Calculated properties

At the transition-state theory on ωB97M-V//r²SCAN+rVV10 with a CCSD(T) cluster correction level, the reaction PH3(g) → PH2* + H* (dissociative adsorption) at the two atoms of one dimer (bare Ge and bare Ge) on otherwise H-terminated Si(001)-(2×1) (2.36 nm² supercell) (remark: r2SCAN+rVV10 missed its lab check on barriers) shows a common logarithm of the rate constant in s⁻¹ for the adsorbed reactant to cross the barrier at 800 °C of 8.4 and a common logarithm of the rate constant in s⁻¹ for the adsorbed reactant to cross the barrier at 1000 °C of 9.0.